Computed values

Co transport along the Σ9 (114) symmetric [1-10]-tilt grain boundary in face-centered cubic Cu / GGA-PBEsol (remark: the same calculation in r2SCAN missed its lab check) / Arrhenius activation energy for diffusion along [1-10], including any point-defect formation term 1.60 eV / Arrhenius activation energy for diffusion along [22-1], including any point-defect formation term 1.68 eV / activation energy in the easiest direction minus the bulk value -0.77 eV / segregation-corrected activation energy difference, Qgb + E_seg − Q_bulk (easiest direction) -0.75 eV
bare GaN(10-10) surface, ordered monolayer of the carboxylic acid C7H5F9O2 (R-COOH → RCOO* + H*, R = 1H,1H,2H,2H-perfluorohexyl, H* on a surface anion), 2.43 molecules/nm², 2 per cell / rev-vdW-DF2 (remark: not checked against measurements) / SAM formation energy per molecule vs the unfunctionalized surface and gas-phase precursor (negative if exothermic) -3.87 eV / SAM formation energy per area vs the unfunctionalized surface and gas-phase precursor (favorable when negative) -9.4 eV/nm²